Compound & Space group & Functional & Remark & Result & experiment \\
\hline
Ca2Si & Fm-3m & PET-MAD-S 1.6 (machine-learned potential) & - & direction-averaged lattice contribution to the thermal conductivity at room temperature 8.553 W m-1 K-1; average lattice thermal conductivity of the isotopically pure crystal at room temperature 8.799 W m-1 K-1 & - \\
rocksalt SZn & Fm$\bar{3}$m, No. 225 & DFT (PBEsol) & - & formation energy from the elements -0.56 eV/atom & SZn (sphalerite, F-43m): formation enthalpy = -202.9 kJ/mol (298 K) \\
AlN$_{2}$Ru & P$\bar{4}$m2, No. 115 & MACE-MPA-0 (machine-learned potential) & doubtful: it relaxed to a cell whose proportions differ from the given one's by over 8% & atomic volume 11.2 Å3/atom & - \\
cubic BAs & F-43m & GW (G₀W₀@PBE) & - & calculated VBM–CBM gap 1.78 eV & band gap = 1.82 eV (zincblende) \\